Computed values

formula, space group, system, functional, γ_surf [J m⁻²]
CaZnO₂ (calcium zinc oxide), No. 152, "(10-10) surface plane, 15.7-Å-thick slab", MACE-MPA-0 (machine-learned potential), 0.9